DFT results

Q: What does HSE06 give for ErAlB2O6 (space group R-3)?
A: The calculated VBM–CBM gap is 6.2 eV.

Task: estimate the MVS result for AgCu8 (space group P-31m) (remark: doubtful: the k-mesh, or the interpolation on it, may be too coarse).
Answer: average DOS within approximately ±0.2 eV of the Fermi level 0.246 states/eV per atom

Q: What does PBEsol give for Ta3WCN2 (space group Imm2)?
A: The heat of formation is -0.8 eV per atom.

Task: estimate the PBEsol result for BaMn2F6 (space group P-31m).
Answer: heat of formation -2.8 eV per atom

Task: estimate the rSCAN result for AgF2H (space group R-3m) (remark: doubtful).
Answer: directionally averaged hole effective mass (harmonic mean) 5.877 mₑ

Q: What does HSE06 give for Y4Sb3Bi (space group Pmmm) (remark: doubtful: it includes the strain energy of another functional's geometry)?
A: The energy difference ΔE with respect to the I4/mmm ordered configuration is -0.571 meV/atom.

Task: estimate the TM result for Pd2CuIn (space group P4/mmm) (+2% biaxial strain in the (110) plane, other dimensions held).
Answer: average DOS within approximately ±0.2 eV of the Fermi level 0.232 states/eV per atom

Task: estimate the SCAN result for Sr4Ir4Ga2PbGe (space group I4mm) (remark: doubtful: it includes the strain energy of another functional's geometry).
Answer: heat of formation -0.5 eV per atom

Task: estimate the LDA result for YO2 (space group I41/amd) (remark: doubtful: it includes the strain energy of another functional's geometry).
Answer: heat of formation -2.8 eV per atom

Q: What does HSE06 give for Ba2HfSTe2Se (space group Immm) (+0.8% biaxial strain in the (010) plane)?
A: The atomic volume is 33 Å³/atom.

Q: What does BEEF-vdW give for IrSi4O10 (space group P4/ncc)?
A: The directionally averaged hole effective mass (harmonic mean) is 3.356 mₑ and the maximum site-projected spin moment is 1.819 Bohr magnetons.

Q: What does MACE-MPA-0 (machine-learned potential) give for TlYbO2 (space group R-3m) (remark: doubtful: it relaxed to a cell whose proportions differ from the given one's by over 8%)?
A: The atomic volume is 15 Å³/atom.

Q: What does HSE06+D3 give for CI2Se4 (space group Pna21) (at 6 GPa)?
A: The calculated minimum direct band gap is 1.956 eV and the directionally averaged hole effective mass (harmonic mean) is 1.451 mₑ.

Q: What does r2SCAN give for cerium(III) nitride (CeN) (space group Fm-3m) (+0.5% biaxial strain in the (111) plane) (remark: doubtful)?
A: The average DOS within approximately ±0.2 eV of the Fermi level is 1.198 states/eV per atom.

Task: estimate the MGGAC result for K3NiO2 (space group P42/mnm) (-3% biaxial strain in the (110) plane).
Answer: spin polarization near EF -99.96 % and maximum site-projected spin moment 0.879 Bohr magnetons

Q: What does PBEsol+SOC give for TiCo7 (space group P-6m2) (remark: doubtful)?
A: The average DOS within approximately ±0.2 eV of the Fermi level is 1.137 states/eV per atom, the maximum site-projected spin moment is 1.497 Bohr magnetons and the maximum absolute site-resolved orbital moment m_orb is 0.073 Bohr magnetons.